| compound | symmetry | method | result |
|---|---|---|---|
| NiLi5F8 | Cmmm | HSE06 | computed min. direct gap 3.31 eV |
| C32H36Cl2N4O4Ru | P-1 | HSE06 | computed min. direct gap 1.96 eV; computed Eg^SOC 1.92 eV |